Calculated properties

an AgZn2Ga(110) slab (No. 123) (4.8 Å thick) was studied in PBEsol, where its electronic density of states near the Fermi level (within about 0.2 eV) equals 0.292 states/eV per atom.

Within HSE06, Sc3ZnAl3Ge2 (P-62m) is found to have an electronic density of states near the Fermi level (within about 0.2 eV) of 0.356 states/eV per atom.

Within PBEsol, AgCu5 (Amm2) is found to have an electronic density of states near the Fermi level (within about 0.2 eV) of 0.314 states/eV per atom.

Within PBEsol+D3, a CuPS(010) slab (No. 62) (8.8 Å thick) is found to have an electronic density of states near the Fermi level (within about 0.2 eV) of 0.346 states/eV per atom.

Within r2SCAN, a (100) film of Nb8V2Mo (about 8 Å thick (on the ordered crystal's own axes), with Ti for the outermost V) is found to have an electronic density of states near the Fermi level (within about 0.2 eV) of 1.195 states/eV per atom.

a Nb2WRuO8(010) slab (No. 65) (3.4 Å thick) was studied in r2SCAN+rVV10 (remark: doubtful: a missing or small moment may come from starting with too little spin, or none), where its electronic density of states near the Fermi level (within about 0.2 eV) equals 1.074 states/eV per atom.

Within HSE06, TaRh2 (No. 65) is found to have an electronic density of states near the Fermi level (within about 0.2 eV) of 0.308 states/eV per atom.

Within PBEsol, a Fe3Pt(0001) slab (No. 166) (3.4 Å thick) is found to have an electronic density of states near the Fermi level (within about 0.2 eV) of 1.058 states/eV per atom, a degree of spin polarisation around E_F of -62.94 % and a largest on-site spin moment of 2.966 Bohr magnetons.